Simulation summary

Task: estimate the evGW0 from r2SCAN result for Cs2PdSe2 in Immm.
Answer: least direct gap by evGW0 2.78 eV

Q: What does evGW0 from r2SCAN give for 3C-GaP?
A: The least direct gap by evGW0 is 3.06 eV.
As measured, GaP (F-43m) has a smallest direct gap of 2.89 eV (zincblende, 0 K).

Q: What does evGW0 from PBE give for Cs2TiBr6 in Fm-3m?
A: The least direct gap by evGW0 is 4.51 eV.

Task: estimate the evGW0 from r2SCAN result for ordered Ba1.5Ca0.5PBr in Cm.
Answer: least direct gap by evGW0 2.68 eV

Q: What does evGW0 from r2SCAN give for Li4Ca3Si2N6 in C2/m?
A: The least direct gap by evGW0 is 4.64 eV.

Task: estimate the evGW0 from PBE result for TlAlTe2 in I4/mcm.
Answer: least direct gap by evGW0 1.31 eV

Task: estimate the evGW0 from r2SCAN result for defect chalcopyrite HgGa2S4 in I-4.
Answer: least direct gap by evGW0 3.14 eV
Experiment gives HgGa2S4 (I-4) a smallest direct gap of 2.84 eV (thiogallate, 300 K, optical).

Q: What does evGW0 from PBE give for KGeAs in R3m?
A: The least direct gap by evGW0 is 0.96 eV.